When Co₄NiGe₂ (#166) (+1.5% equibiaxial strain in (0001)) is calculated with GGA-PBEsol, the unit cell dimension a is 3.930 Å, the unit-cell edge length c is 18.82 Å, the calculated density is 8.701 g cm⁻³, the mean nearest-neighbour (NN) spacing is 2.341 Å, the minimum first-shell distance around Co is 2.308 Å and the longest Co bond length in the first coordination shell is 2.763 Å.
We ran r²SCAN on CoNi7Si2Ge2 (Pm) (-2% biaxial strain in the (010) plane) and found that its unit cell dimension a is 4.964 Å, its cell length b is 3.773 Å, its unit-cell edge length c is 6.960 Å, its calculated density is 8.550 g cm⁻³, its mean nearest-neighbour (NN) spacing is 2.307 Å and its minimum first-shell distance around Ge is 2.298 Å.
When GaCo₄Sc₅ (#123) is calculated with GGA-PBEsol, the unit cell dimension a is 3.108 Å, the unit-cell edge length c is 15.81 Å, the calculated density is 5.763 g cm⁻³, the mean nearest-neighbour (NN) spacing is 2.679 Å, the minimum first-shell distance around Sc is 2.640 Å and the longest Sc bond length in the first coordination shell is 3.108 Å.
We ran GGA-PBEsol on Co₂Ti (#141) and found that its unit cell dimension a is 3.517 Å, its unit-cell edge length c is 22.22 Å, its calculated density is 8.011 g cm⁻³ and its mean nearest-neighbour (NN) spacing is 2.454 Å.
When ZnBa₃Se₄ (#167) (ε_[0001] = -0.8%, uniaxial) is calculated with r²SCAN, the unit cell dimension a is 9.612 Å, the unit-cell edge length c is 19.56 Å, the calculated density is 5.050 g cm⁻³, the mean nearest-neighbour (NN) spacing is 2.854 Å, the minimum first-shell distance around Ba is 3.349 Å and the longest Ba bond length in the first coordination shell is 3.402 Å.
We ran GGA-PBEsol on GaAl5P6 (P31m) (-0.5% uniaxial strain along [11-20]) and found that its unit cell dimension a is 6.681 Å, its unit-cell edge length c is 6.343 Å, its calculated density is 2.654 g cm⁻³, its mean nearest-neighbour (NN) spacing is 2.359 Å, its minimum first-shell distance around Ga is 2.355 Å and its longest Ga bond length in the first coordination shell is 2.365 Å.
We ran GGA-PBEsol on CrAu3 (Pm-3m) (spins parallel) and found that its unit cell dimension a is 4.042 Å, its calculated density is 16.17 g cm⁻³ and its mean nearest-neighbour (NN) spacing is 2.858 Å.
When InCuOTe (#129) is calculated with r²SCAN, the unit cell dimension a is 3.920 Å, the unit-cell edge length c is 9.564 Å, the calculated density is 7.277 g cm⁻³ and the mean nearest-neighbour (NN) spacing is 2.413 Å.
When Ni₃CrTe₄ (#160) (FM configuration) is calculated with GGA-PBEsol, the unit cell dimension a is 7.896 Å, the unit-cell edge length c is 9.675 Å, the calculated density is 7.042 g cm⁻³ and the mean nearest-neighbour (NN) spacing is 2.462 Å.
When WCoNi2 (I4/mmm) is calculated with r²SCAN, the unit cell dimension a is 3.504 Å, the unit-cell edge length c is 7.478 Å, the calculated density is 13.03 g cm⁻³ and the mean nearest-neighbour (NN) spacing is 2.478 Å.
We ran r²SCAN on ZnAgCaSi₂ (#119) and found that its unit cell dimension a is 4.190 Å, its unit-cell edge length c is 10.48 Å, its calculated density is 4.865 g cm⁻³ and its mean nearest-neighbour (NN) spacing is 2.583 Å.
We ran r²SCAN on Zn₂LuYP₂O₂ (#10) and found that its unit cell dimension a is 6.669 Å, its cell length b is 3.851 Å, its unit-cell edge length c is 10.28 Å, its calculated density is 6.294 g cm⁻³, its mean nearest-neighbour (NN) spacing is 2.290 Å and its lattice angle β of the conventional cell is 102.4 degrees.
When InGeTe3 (P-31m) is calculated with r2SCAN+rVV10, the unit cell dimension a is 7.150 Å, the unit-cell edge length c is 7.224 Å, the calculated density is 5.921 g cm⁻³, the mean nearest-neighbour (NN) spacing is 2.632 Å, the minimum first-shell distance around Te is 2.578 Å and the longest Te bond length in the first coordination shell is 2.578 Å.
We ran HSE on NaAlW2O8 (P-3m1) and found that its unit cell dimension a is 5.571 Å, its unit-cell edge length c is 6.378 Å, its calculated density is 5.287 g cm⁻³ and its mean nearest-neighbour (NN) spacing is 1.843 Å.
We ran r²SCAN on Pb₃SeTe₂ (#65) (external pressure of 2 GPa) and found that its unit cell dimension a is 5.599 Å, its cell length b is 16.32 Å, its unit-cell edge length c is 3.808 Å, its calculated density is 9.121 g cm⁻³, its mean nearest-neighbour (NN) spacing is 3.236 Å and its minimum first-shell distance around Pb is 3.159 Å.
When Sn₄AgPt₃Ba₂ (#115) is calculated with r²SCAN, the unit cell dimension a is 4.796 Å, the unit-cell edge length c is 10.74 Å, the calculated density is 9.695 g cm⁻³ and the mean nearest-neighbour (NN) spacing is 2.898 Å.